Within r²SCAN with a full core hole, an O atom (neighbours Zn at 2.01 Å (which has 4 O), Ga at 2.02 Å (3 O), In at 2.21 Å (5 O), In at 2.21 Å (4 O); 2.51 Å from the defect) at an O vacancy (charge 0; the missing O was bonded to 2 In and 1 Ga; nearest metals Ga at 1.4 Å, In at 1.7 Å, In at 2.3 Å, Ga at 3.3 Å and Zn at 3.8 Å) in low-density amorphous structure of InGaZnO$_{4}$ at 4.75 grams per cubic centimetre (1 eV broadening applied, energy calibrant: measured ZnO peak) (remark: such values missed their lab check; a learned potential made the glass) is found to have an O K-edge XAS peak position (5th of 5 peaks) of 544.0 eV.